MnBi2LiO6 (R3) by r2SCAN+U => electron DOS effective mass 7.3 m0, conduction band effective density of states N_c at 300 K 5e+20 per cm³, energy offset of the next same-spin conduction band 1.47 eV, m_h* 5.3 m0, hole DOS effective mass 14 m0, effective valence band density of states (300 K) 1.3e+21 per cm³
C7H6Cl2O3S (P-1) by r2SCAN+rVV10 => electron DOS effective mass 9.1 m0, conduction band effective density of states N_c at 300 K 6.8e+20 per cm³, energy of the next conduction band above the lowest one 0.01 eV, m_h* 7.6 m0, hole DOS effective mass 8.1 m0, effective valence band density of states (300 K) 5.8e+20 per cm³
Li2GeF6 (P321) by r2SCAN => electron DOS effective mass 0.82 m0, conduction band effective density of states N_c at 300 K 1.9e+19 per cm³, energy of the next conduction band above the lowest one 1.15 eV, m_h* 22 m0, hole DOS effective mass 32 m0, effective valence band density of states (300 K) 4.6e+21 per cm³
C24H16Cl4Cu2FeN8 (P-1) by r2SCAN+rVV10 => electron DOS effective mass 5.0 m0, conduction band effective density of states N_c at 300 K 2.8e+20 per cm³, energy of the next conduction band above the lowest one 0.03 eV, hole DOS effective mass 20 m0, effective valence band density of states (300 K) 2.2e+21 per cm³, VB1–VB2 splitting 0.25 eV
ZrCa4N4 (P-1) by r2SCAN => electron DOS effective mass 0.47 m0, conduction band effective density of states N_c at 300 K 8e+18 per cm³, energy of the next conduction band above the lowest one 0.69 eV, m_h* 3.0 m0, hole DOS effective mass 3.7 m0, effective valence band density of states (300 K) 1.8e+20 per cm³
U2LaRb3Se6 (C2/m) by r2SCAN+rVV10 => electron DOS effective mass 0.70 m0, conduction band effective density of states N_c at 300 K 1.5e+19 per cm³, energy offset of the next same-spin conduction band 0.30 eV, energy offset to the CBM of the other spin channel 0.29 eV, m_h* 2.9 m0, hole DOS effective mass 5.6 m0
CoU2O6 (P321) by r2SCAN+U => electron DOS effective mass 20 m0, conduction band effective density of states N_c at 300 K 2.2e+21 per cm³, energy offset of the next same-spin conduction band 0.00 eV, energy offset to the CBM of the other spin channel 0.02 eV, hole DOS effective mass 24 m0, effective valence band density of states (300 K) 2.9e+21 per cm³
Fr2SbCl5 (I4mm) by r2SCAN+rVV10 => electron DOS effective mass 1.2 m0, conduction band effective density of states N_c at 300 K 3.1e+19 per cm³, energy of the next conduction band above the lowest one 0.93 eV, m_h* 2.8 m0, hole DOS effective mass 6.2 m0, effective valence band density of states (300 K) 3.9e+20 per cm³
NbCrPbO6 (P-31c) by r2SCAN+U => electron DOS effective mass 2.5 m0, conduction band effective density of states N_c at 300 K 1e+20 per cm³, energy offset of the next same-spin conduction band 0.07 eV, m_h* 10 m0, hole DOS effective mass 15 m0, effective valence band density of states (300 K) 1.4e+21 per cm³
CrTl4I6 (Cccm) by r2SCAN+U+rVV10 => electron DOS effective mass 3.7 m0, conduction band effective density of states N_c at 300 K 1.8e+20 per cm³, energy offset of the next same-spin conduction band 0.00 eV, m_h* 10 m0, hole DOS effective mass 7.2 m0, effective valence band density of states (300 K) 4.8e+20 per cm³
CuCeOS (P4/nmm) by r2SCAN => electron DOS effective mass 1.2 m0, conduction band effective density of states N_c at 300 K 3.1e+19 per cm³, energy offset of the next same-spin conduction band 0.12 eV, energy offset to the CBM of the other spin channel 0.39 eV, m_h* 11 m0, hole DOS effective mass 9.7 m0
C18H10Cl2N4O4 (P-1) by r2SCAN+rVV10 => electron DOS effective mass 2.5 m0, conduction band effective density of states N_c at 300 K 9.9e+19 per cm³, energy of the next conduction band above the lowest one 0.05 eV, m_h* 4.7 m0, hole DOS effective mass 6.5 m0, effective valence band density of states (300 K) 4.2e+20 per cm³